Simulation summary

| Crystal | Space group | Theory | Remark | Highest optical phonon frequency at Γ [cm⁻¹] |
|---|---|---|---|---|
| rubidium lead thallium bromide (RbPbTlBr6) | #149 | PBEsol | without LO-TO splitting | 146 |
| Ir-Ni-Ga compound Ir2Ni5Ga | #69 | PBEsol | without LO-TO splitting | 264 |
| KCrOsO6 | P312 | PBEsol | not the ground state; doubtful; without LO-TO splitting | 730 |
| copper gallium germanide (CuGaGe) | #216 | PET-MAD-S 1.6 (machine-learned potential) | without LO-TO splitting | 188 |
| YScCS | #186 | PET-OMat-S (machine-learned potential) | without LO-TO splitting | 567 |
| Au-Al compound Au3Al2 | #62 | PBEsol | without LO-TO splitting | 328 |
| Mg-Zn compound Mg5Zn4 | #139 | PBEsol | without LO-TO splitting | 298 |
| Sc-Hf-Zr compound ScHf2Zr4 | #166 | PBEsol | without LO-TO splitting | 154 |
| V-Ni compound VNi | #129 | PBEsol | without LO-TO splitting | 316 |
| Ba-Pd-Al compound BaPd2Al5 | #71 | MACE-MPA-0 (machine-learned potential) | without LO-TO splitting | 394 |
| lanthanum indium nitride (La6In2N) | #225 | PET-OMat-S (machine-learned potential) | without LO-TO splitting | 275 |
| K6AsBi | P-6m2 | PBEsol | without LO-TO splitting | 138 |
| V10Mo | C2/m | PBEsol | without LO-TO splitting | 269 |
| zirconium niobium selenide (Zr2NbSe6) | #12 | rVV10 | without LO-TO splitting | 252 |
| rubidium lithium rhodium fluoride (RbLiRhF6) | #149 | SevenNet-0+D3(BJ) (machine-learned potential) | without LO-TO splitting | 561 |
| Fe-Pt compound FePt4 | #87 | PBEsol | without LO-TO splitting | 187 |